Calculated properties

compound, symmetry, method, remark, result
cubic TaPb₂ScO₆, -, RPBE, doubtful, hole conductivity effective mass (directional harmonic mean) 0.797 m₀
Ti₂Li₄SiGeO₁₀, #115, HSEsol, -, theoretical E_g 5.32 eV